First-principles data

hexagonal Gd2OSeF2 [P6_3/m, No. 176], temperature: 300 K by r²SCAN => κ_L,a 2.0 W/m·K, lattice thermal conductivity along the b axis 2.0 W/m·K, c-axis lattice thermal conductivity 6.0 W/m·K
hexagonal ZnWN2 [P6_3mc, No. 186], temperature: 600 K by r²SCAN => median free path ℓ of the phonons that carry heat 18 nm, median v_g of heat-carrying phonons 3.3 km/s, median lifetime of heat-carrying phonons 4.8 ps
tongbaite (chrome carbide), temperature: 300 K by r²SCAN => frequency at 50% cumulative lattice thermal conductivity for 100 nm grains 154 cm⁻¹, frequency at 90% cumulative lattice thermal conductivity for 100 nm grains 272 cm⁻¹
rhombohedral zinc selenide [R3m, No. 160] by r²SCAN => ε(0) 9.3 [measured: ZnSe (F-43m): static permittivity = 9.1 (unclamped)]
orthorhombic hafnium oxide [Pbca, No. 61], free holes by HSE06+SOC => peak thermoelectric power factor per relaxation time at room temperature 14 ×10¹⁰ W/(m K² s), peak thermoelectric power factor per relaxation time at 600 K 25 ×10¹⁰ W/(m K² s), peak thermoelectric power factor per relaxation time at 900 K 35 ×10¹⁰ W/(m K² s)
Ca2NbMoO6 [P21/c] by r²SCAN+U => √⟨u_a²⟩ of Ca at 298 K 0.083 Å, root-mean-square displacement of calcium atoms along b at 298 K 0.079 Å, rms displacement of Ca along c at 298 K 0.086 Å, √⟨u_a²⟩ of Nb at 298 K 0.056 Å, root-mean-square displacement of niobium atoms along b at 298 K 0.055 Å, rms displacement of Nb along c at 298 K 0.055 Å
monoclinic molybdenum pentafluoride [C2/m, No. 12] by r²SCAN+U+rVV10 => high-frequency edge of the phonon DOS 786 cm⁻¹, maximum longitudinal phonon frequency at the Gamma point 786 cm⁻¹, phonon band centre 309 cm⁻¹, Debye temp. (from avg. phonon frequency) 593 K, largest phonon band gap 184 cm⁻¹, ZPVE 57.5 meV/atom
rhombohedral MgInGaO4 [R3m, No. 160] by r²SCAN => C11 259 GPa, C12 141 GPa, C13 118 GPa, C33 253 GPa, C44 75.0 GPa, C14 -10.8 GPa